Calculated properties

Task: estimate the BLYP result for the (0001) surface of VIr3 (P63/mmc) (6.5 Å film).
Answer: work function 4.78 eV

Task: estimate the HSE03 result for the (100) face of dinickel silicide (P4/nmm) (15.3-Å-thick slab).
Answer: work function 4.75 eV
When Ni2Si (Pnma) is measured, the work function is 4.94 eV.

Q: What does HSE06 give for the (010) face of ordered Mg0.5Zn0.5Se0.75Te0.25 (Cm) (8.3-Å-thick slab)?
A: The electron affinity (EA) is 3.27 eV.

Q: What does r2SCAN+SOC give for a neutral Au monovacancy in Sr-Au-In compound SrAu2In (P6_3/mmc) (32-atom supercell, referenced to the pure elements) (remark: doubtful: it includes the strain energy of another functional's geometry)?
A: The formation energy E_f is 0.82 eV.

Task: estimate the r2SCAN result for Ti4Pt3NiGe4 (titanium platinum nickel germanide) (R3m).
Answer: calculated width of the largest electronic gap close to EF 0.919 eV and calculated HOMO-LUMO gap 0.919 eV

Task: estimate the r2SCAN result for Al on the Fe site in Fe-Pt-Ni compound FePt2Ni (P4mm) (1 out of 8).
Answer: density of states N(E) averaged over approximately EF ± 0.4 eV 0.755 states/eV per atom, spin polarization P close to the Fermi level -45.52 %, cell spin magnetic moment 32.13 μ_B and maximum site-projected spin moment 3.278 μ_B

Task: estimate the r2SCAN result for the (010) face of Cu-Zn compound Cu2Zn3 (Fdd2) (9.2-Å-thick slab).
Answer: average distance from each atom to its closest neighbor 2.486 angstrom, slab thickness between the outermost nuclei 8.472 angstrom and shortest nearest-neighbor distance 2.449 angstrom

Q: What does r2SCAN give for Na on the Ca site in CaRuO4 (calcium ruthenium oxide) (I4_1/amd) (1 out of 6) (remark: doubtful)?
A: The cell spin magnetic moment is 0.005 μ_B and the maximum site-projected spin moment is 0.875 μ_B.